Computed values

Task: estimate the r2SCAN+U result for Co4Fe8V3O30P3 (C2).
Answer: energy of the lowest non-altermagnetic order relative to the lowest altermagnetic order 10.0 meV per magnetic atom, average altermagnetic spin splitting 0.166 eV and maximum altermagnetic splitting ΔE_max 0.51 eV